Simulation summary

We ran RPBE//rev-vdW-DF2 on SiCl$_{4}$(a) → SiCl$_{3}$(a) + Cl(a) on Si-terminated Mo$_{3}$Si(110) predosed to a coverage of 5.9 I atoms/nm² (1.35 nm² surface supercell) (remark: the layer rearranges into a higher form than its reference, and a lower one may exist; DFT didn't follow the whole path; the clean surface's value is doubtful) and found that its transition-state destabilisation relative to the clean surface, both energies referenced to the gas (positive = less stable) is 3.31 eV. We ran optB88-vdW//rev-vdW-DF2 on the reaction Al(CH3)2Cl* → Al(CH3)2* + Cl* on Al-terminated γ-TiAl(110) precovered with 7.3 Br per nm² (1.37 nm² surface supercell) (remark: the same calculation in rev-vdW-DF2 missed its lab check on clean surfaces' barriers; the layer has a lower arrangement that the search missed; the surface itself rearranges; may include a further rebuilding of the surface; it binds differently on the clean surface) and found that its transition-state destabilisation relative to the clean surface, both energies referenced to the gas (positive = less stable) is 0.31 eV. We ran r2SCAN+rVV10//rev-vdW-DF2 on hydrogen loss from adsorbed Si$_{3}$H$_{8}$ (Si$_{3}$H$_{8}$* → SiH$_{3}$SiHSiH$_{3}$* + H*) on the Si-terminated C54-TiSi$_{2}$(111) slab carrying 3.7 preadsorbed N(CH$_{3}$)$_{2}$/nm² (1.36 nm² surface supercell) (remark: the same calculation in rev-vdW-DF2 missed its lab check on clean surfaces' barriers; the layer rearranges into a higher form than its reference, and a lower one may exist; it binds differently on the clean surface; the clean surface's value is doubtful) and found that its transition-state destabilisation relative to the clean surface, both energies referenced to the gas (positive = less stable) is 0.89 eV. We ran RPBE//rev-vdW-DF2 on the reaction Si3H8* → SiH3SiH2* + SiH3* on Si-terminated CoSi2(111) precovered with 0.7 iPr-dad per nm² (1.49 nm² cell, iPr-dad: 1,4-diisopropyl-1,4-diazabutadiene) (remark: the clean surface's cell may differ in width) and found that its transition-state destabilisation relative to the clean surface, both energies referenced to the gas (positive = less stable) is 0.11 eV.